First-principles data

Crystal	System	Method	Remark	Initial-state oxygen 1s core-electron binding energy minus its mean value in the film without defects [eV]	O 1s binding energy shift in the initial-state approximation, relative to the same atom without the defect [eV]
amorphous indium gallium oxide with an atomic In:Ga ratio of 1:1	O atom (bonded to 3 In and 1 Ga; 3.38 Å from the defect) at an O vacancy with one H 2.4 Å away (charge -1; as H on metal; the missing O was bonded to 1 In and 2 Ga; the metals nearest to the vacant site are Ga at 1.3 Å, In at 1.9 Å, Ga at 2.2 Å, Ga at 3.6 Å and In at 3.6 Å)	r2SCAN	not checked against measurements; a learned potential made the glass; metals trap two of the electrons, and in HSE06 such forms are almost never as stable as charge +1; without the cell's charged background, about 0.2 eV higher per unit of positive charge; with the core hole its sign may differ	-0.39	-0.13